* PF$_{4}$I (P4/nmm, tetragonal): PBE+D3(BJ) heat of formation -1.86 eV per atom
* sodium scandium tetrafluoride (NaScF$_{4}$) (R$\bar{3}$m, rhombohedral): DFT (PBE) (remark: without LO-TO splitting) highest optical phonon frequency at Γ 471 cm-1
* AlGaSe$_{3}$ (Cm, monoclinic): DFT (PBEsol) a 16.17 Å, b-axis lattice constant 3.801 Å, unit cell dimension c 7.372 Å, crystallographic density D$_{x}$ 5.021 g/cc, mean nearest-neighbor separation 2.440 Å, angle between the a and c axes of the conventional cell 103.0 degrees
* BYNO (Ba$_{2}$YNbO$_{6}$) (Fm$\bar{3}$m, cubic), +1% equibiaxial strain in (111): DFT (PBEsol) lowest optical phonon frequency at Γ (imaginary shown as negative) -99.99 cm-1, average electronic part of the relative permittivity 4.875, directionally averaged long-wavelength refractive index 2.208, refractive index difference n$_{e}$ − n$_{o}$ -0.004